Simulation summary

Q: What does PBE give for a free-standing 2D crystal of SnTiS2Se2 (on the lattice of HfSnS2Se2)?
A: The electronic DOS in a window of about ±0.2 eV centered on the Fermi energy is 0.217 states/eV per atom.

Q: What does PBE give for tetragonal TiVCN (P4/mmm) (+1% uniaxial strain along [001])?
A: The electronic DOS in a window of about ±0.2 eV centered on the Fermi energy is 0.540 states/eV per atom and the mean magnitude of the group velocity on the Fermi surface is 4.859 10⁵ m/s.

Task: estimate the r2SCAN result for orthorhombic BaGe (Cmcm).
Answer: electronic DOS in a window of about ±0.2 eV centered on the Fermi energy 0.256 states/eV per atom and mean magnitude of the group velocity on the Fermi surface 3.771 10⁵ m/s

Q: What does LDA give for tetragonal Ni2YSi2 (I4/mmm) (+1.6% uniaxial strain along [100])?
A: The electronic DOS in a window of about ±0.2 eV centered on the Fermi energy is 0.595 states/eV per atom.